DFT results

When a Si dangling bond (O_3≡Si•) near the nitrided SiO2/Si(001) interface (depth 5.9 Å in a-SiO2 from interface 1, Fermi level at the Si valence-band maximum, referenced to H2 molecules) is calculated with HISS (remark: one site in one model; not checked against measurements), the defect formation energy at charge +1, measured from the H-passivated configuration of the site is 1.55 eV, the defect formation energy at charge 0, measured from the H-passivated configuration of the site is 1.93 eV and the defect formation energy at charge -1, measured from the H-passivated configuration of the site is 4.17 eV.